Computed values

| formula | symmetry | functional | result |
|---|---|---|---|
| monoclinic Dy$_3$Sc$_2$S$_7$ | C2/m | DFT (r2SCAN) | mean Bader charge (Dy) 1.93 e; mean Bader charge (Sc) 1.82 e; mean Bader charge (S) -1.35 e |
| In2HfO5 | Pnma | DFT (r2SCAN) | mean Bader charge (In) 1.96 e; mean Bader charge (Hf) 2.68 e; mean Bader charge (O) -1.32 e |
| TlSrTaS4 | P21/m | r2SCAN+rVV10 | mean Bader charge (Tl) 0.69 e; mean Bader charge (Sr) 1.56 e; mean Bader charge (Ta) 2.03 e; mean Bader charge (S) -1.07 e |
| tetragonal Ba$_2$PtAuN | P4/mmm | r2SCAN+rVV10 | mean Bader charge (Ba) 1.30 e; mean Bader charge (Pt) -0.27 e; mean Bader charge (Au) -1.08 e; mean Bader charge (N) -1.24 e |
| rhombohedral MgCo$_2$SbO$_6$ | R3 | r2SCAN+U | mean Bader charge (Mg) 1.77 e; mean Bader charge (Co) 1.46 e; mean Bader charge (Sb) 3.03 e; mean Bader charge (O) -1.29 e |
| VO(HPO4)·4H2O | P-1 | r2SCAN+U+rVV10 | mean Bader charge (V) 2.18 e; mean Bader charge (H) 0.64 e; mean Bader charge (P) 3.88 e; mean Bader charge (O) -1.32 e |
| C7H10N2O6 | C2/c | r2SCAN+rVV10 | mean Bader charge (C) 1.03 e; mean Bader charge (H) 0.30 e; mean Bader charge (O) -1.25 e; mean Bader charge (N) -1.33 e |
| cubic Ru$_2$NbIn | Fm$\bar{3}$m | DFT (r2SCAN) | mean Bader charge (Ru) -0.88 e; mean Bader charge (Nb) 1.31 e; mean Bader charge (In) 0.44 e |
| rhombohedral Y$_4$Pt$_3$Ag | R$\bar{3}$m | DFT (r2SCAN) | mean Bader charge (Y) 1.72 e; mean Bader charge (Pt) -1.95 e; mean Bader charge (Ag) -1.02 e |
| orthorhombic HfGa$_3$Al$_2$ | Cmmm | DFT (r2SCAN) | mean Bader charge (Hf) 1.16 e; mean Bader charge (Ga) -0.76 e; mean Bader charge (Al) 0.56 e |
| Zr5Ge2As2 | Cmce | DFT (r2SCAN) | mean Bader charge (Zr) 1.35 e; mean Bader charge (Ge) -1.63 e; mean Bader charge (As) -1.74 e |
| Mg5Rh4Pt | P4/mmm | DFT (r2SCAN) | mean Bader charge (Mg) 1.59 e; mean Bader charge (Rh) -1.58 e; mean Bader charge (Pt) -1.63 e |
| Lu2Cu(SO4)2(TeO3)2 | P-1 | r2SCAN+U | mean Bader charge (Lu) 2.32 e; mean Bader charge (Cu) 1.28 e; mean Bader charge (Te) 2.43 e; mean Bader charge (S) 4.11 e; mean Bader charge (O) -1.36 e |
| C8H6BrIN2O3 | P-1 | r2SCAN+rVV10 | mean Bader charge (C) 0.25 e; mean Bader charge (H) 0.16 e; mean Bader charge (O) -0.75 e; mean Bader charge (N) -0.50 e; mean Bader charge (I) 0.24 e; mean Bader charge (Br) 0.04 e |
| TaNbP2 | Imm2 | DFT (r2SCAN) | mean Bader charge (Ta) 1.33 e; mean Bader charge (Nb) 1.24 e; mean Bader charge (P) -1.28 e |
| rhombohedral Ce$_3$UO$_8$ | R$\bar{3}$m | r2SCAN+U | mean Bader charge (Ce) 2.36 e; mean Bader charge (U) 2.87 e; mean Bader charge (O) -1.25 e |